First-principles data

clean Cu(111), surface Cu atom (bonded to 9 Cu, and to Si of the adsorbate; level with the adsorbate-free surface's top heavy atom; one of 3 alike) beside reacted SiBr4 (split into Br3Si (on Cu) and Br (on Cu)), at a coverage of 1.14/nm² | r2SCAN ΔSCF on r2SCAN+rVV10 geometries (remark: its lab check passed, but had no case like this; other products may be lower) | binding energy Eb of the copper 2p3/2 level with respect to the Fermi energy after calibration to one experimental line: 932.95 eV | Cu 2p3/2 binding energy shift relative to the substrate peak: 0.14 eV | Cu 2p3/2 initial-state shift vs. the substrate line: 0.10 eV | Cu 2p3/2 final-state shift vs. the substrate line: 0.04 eV